DFT results

| crystal | system | theory | remark | ΔE_B(Ga 1s, initial state) with respect to the pristine-film Ga average [eV] | defect-induced initial-state shift in the Ga 1s binding energy of the same atom [eV] |
|---|---|---|---|---|---|
| amorphous In-Ga oxide (In:Ga = 1:2) | Ga atom (bonded to 4 O; 3.03 Å from the defect) at an O vacancy (charge 0; the missing O was bonded to 2 In and 1 Ga; nearest metals In at 1.6 Å, Ga at 1.8 Å, In at 2.7 Å, Ga at 3.0 Å and Ga at 3.3 Å) | r2SCAN meta-GGA | not checked against measurements; a learned potential made the glass; with the core hole its sign may differ | -0.06 | 0.09 |